First-principles data

the reaction H2* → 2 H* on Ru(0001) precovered with 1.3 dmbd per nm² (1.59 nm² cell, dmbd: 2,3-dimethylbutadiene) was studied in harmonic transition-state theory on rev-vdW-DF2 (remark: this method missed its lab check on clean surfaces' barriers), where its log₁₀ of the forward rate constant k$_{f}$ (s⁻¹) at 200 °C equals 13.0, its log₁₀ of the forward rate constant k$_{f}$ (s⁻¹) at 300 °C equals 13.1, its log₁₀ of the forward rate constant k$_{f}$ (s⁻¹) at 400 °C equals 13.1, its log10 of the reverse rate constant in s⁻¹ at 300 °C, per site at unit coverages equals 7.2 and its log10 of the reactive sticking probability at 300 °C, assuming no blocking by the layer equals 0.0.

the bond scission of adsorbed AlBr$_{3}$ that gives AlBr$_{2}$* and Br* on molybdenum (111) was studied in harmonic transition-state theory on RPBE//rev-vdW-DF2, where its log₁₀ of the forward rate constant k$_{f}$ (s⁻¹) at 200 °C equals 11.0, its log₁₀ of the forward rate constant k$_{f}$ (s⁻¹) at 300 °C equals 11.3, its log₁₀ of the forward rate constant k$_{f}$ (s⁻¹) at 400 °C equals 11.5, its log10 of the reverse rate constant in s⁻¹ at 300 °C, per site at unit coverages equals 7.6 and its log10 of the reactive sticking probability at 300 °C equals 0.0.

Within harmonic transition-state theory on r²SCAN+rVV10//rev-vdW-DF2, the reaction C6H6* → CHCHCHCHCHCH* on Rh(111) (remark: the same calculation in rev-vdW-DF2 missed its lab check on barriers; the slab's lower magnetic state isn't used) is found to have a log₁₀ of the forward rate constant k$_{f}$ (s⁻¹) at 200 °C of -1.8, a log₁₀ of the forward rate constant k$_{f}$ (s⁻¹) at 300 °C of 0.9, a log₁₀ of the forward rate constant k$_{f}$ (s⁻¹) at 400 °C of 2.8, a log10(k$_{rev}$/s⁻¹) at 300 °C of 7.3 and a log10 of the reactive sticking probability at 300 °C of 0.0.